DFT results

* Ac2MnNiO6 (C2/m, monoclinic), neutral Ni antisite on the Mn site (NiMn), 40-atom cell: r2SCAN+rVV10 net spin magnetization integrated over the cell 17 μB, maximum site-projected spin moment 2.786 μB
* strontium pyrotantalate (C2/m, monoclinic), N replacing O (NO) (3-fold site), 1 in 21: PBEsol net spin magnetization integrated over the cell 1 μB, maximum site-projected spin moment 0.610 μB
* TiGeO4 (Pmmm, orthorhombic), N replacing O (NO) (next to 3 Ge), 12.5% N: v2-sregTM net spin magnetization integrated over the cell 1 μB, maximum site-projected spin moment 0.586 μB
* cadmium monosulfide (R3m, rhombohedral), neutral H interstitial (H(i)), 24-atom cell: DD-r2SCANH (remark: doubtful) net spin magnetization integrated over the cell 0.500 μB, maximum site-projected spin moment 0.118 μB
* ilmenite zinc tin trioxide, Cd replacing Sn (CdSn), 25% Cd: WC net spin magnetization integrated over the cell 1.999 μB, maximum site-projected spin moment 0.267 μB
* Pb5SnS2Te4 (Pm, monoclinic), neutral Pb antisite on the Te site (PbTe) (site 3 of 4), 24-atom cell: optB88-vdW (remark: doubtful: the moment doesn't fit the electron count, so bands are partly filled on this k-mesh) net spin magnetization integrated over the cell 1.281 μB, maximum site-projected spin moment 0.364 μB
* MgAu2F8 (P21/c, monoclinic), Bi replacing Mg (BiMg), 1 in 4: r2SCAN+D4 net spin magnetization integrated over the cell 1 μB, maximum site-projected spin moment 0.616 μB
* Y2CI2 (R-3m, rhombohedral), neutral C monovacancy (VC), 35-atom cell: r2SCAN (remark: doubtful) net spin magnetization integrated over the cell 0.253 μB, maximum site-projected spin moment 0.010 μB
* cubic barium metastannate, Ag replacing Sn (AgSn), 1 in 7: r2SCAN+D3(BJ)-ATM net spin magnetization integrated over the cell 1 μB, maximum site-projected spin moment 0.387 μB
* SnAu2F8, Hg substituting for Au in a sheet, 1 in 6: r2SCAN net spin magnetization integrated over the cell 1 μB, maximum site-projected spin moment 0.362 μB
* LiZn2GaO4 (I-42m), Ag substituting for Zn, 1 in 8: PBEsol net spin magnetization integrated over the cell 1 μB, maximum site-projected spin moment 0.307 μB
* ZnN2O6 (Pa-3, cubic), neutral Zn monovacancy (VZn), 36-atom cell: LDA net spin magnetization integrated over the cell 2 μB, maximum site-projected spin moment 0.134 μB
* β-iron disilicide, Co replacing Si (CoSi) (site 1 of 2), 1 in 16: PBEsol net spin magnetization integrated over the cell 3.005 μB, maximum site-projected spin moment 1.333 μB
* TiSn3S8 (P3m1, trigonal), neutral S monovacancy (VS) (site 1 of 8), 48-atom cell: LDA (remark: doubtful: the moment doesn't fit the electron count, so bands are partly filled on this k-mesh) net spin magnetization integrated over the cell 1.736 μB, maximum site-projected spin moment 0.452 μB
* Ag5Cu3 (C2/m, monoclinic), Co replacing Cu (CoCu) (12-fold site), 1 in 9: r2SCAN net spin magnetization integrated over the cell 1.999 μB, maximum site-projected spin moment 1.973 μB
* scheelite-type strontium molybdate(VI), Cu replacing Mo (CuMo), 1 in 4: PBEsol (remark: doubtful: it relaxed to a cell whose proportions differ from the given one's by over 8%) net spin magnetization integrated over the cell 4.999 μB, maximum site-projected spin moment 1.059 μB